DFT results

[HSE06 hybrid DFT] SiGe [P6_3mc, #186]: computed direct band gap = 1.360 eV